{"formula": "AuAg4(10-11)", "sg": "R-3m", "case": "4.9-Å-thick slab", "xc": "DFT-r2SCAN", "work function [eV]": 4.47}
{"formula": "kotulskite (palladium monotelluride)", "case": "Sn_{Te}, 1 in every 16 substituted", "xc": "DFT-r2SCAN", "lattice constant a [Å]": 4.177, "c-axis length [Å]": 5.728, "average nearest-neighbor distance at the 6-coordinate dopant site [Å]": 2.772, "volume change per atom [%]": -0.376}